LAK on r²SCAN geometries predicts that an O atom (bonded to 1 In and 2 Ga; 3.86 Å from the defect) at interstitial H (charge +1; as a hydroxyl; nearest metals In at 2.6 Å, In at 2.7 Å, Zn at 2.9 Å, In at 3.2 Å and In at 3.3 Å) in amorphous multicomponent oxide with In, Ga and Zn cations in a mole ratio of 4:2:3 (remark: such values missed their lab check; a learned potential made the glass) has an electric quadrupole coupling constant C_Q of the O-17 nucleus of 3.37 MHz.
DFT (r2SCAN) predicts that a free-standing 1.01 nm thick (0001) film of TaN in P-6m2 (7 atomic layers, both faces Ta-terminated) (remark: magnetic here, unlike the bulk, perhaps spuriously; functionals differ widely on its moments; another spin state competes) has a highest atom-resolved magnetic moment of 0.21 μB, a minimum atomic magnetic moment m_min (negative when opposite to the largest moment) of 0.00 μB and a signed sum of atomic magnetic moments in the 7-atom cell of 0.44 μB.
a collision-limit estimate on PBE0-D3(BJ) with Lindemann falloff predicts that the gas-phase reaction Al(N(CH3)2)2(acac) → Al(N(CH3)2)(acac) + N(CH3)2 (acac: acetylacetonate) (remark: not checked against measurements) has a lg(k_upper / s⁻¹) at 300 °C, 100 Pa of N2 of -11.9.
LDA on r²SCAN geometries gives slip by [010] on (101) in PdSi in Pnma (between atomic planes 1.55 Å apart, axes b < a < c) (remark: not checked against measurements) an unstable stacking-fault energy, also relaxed sideways of 1078 mJ/m².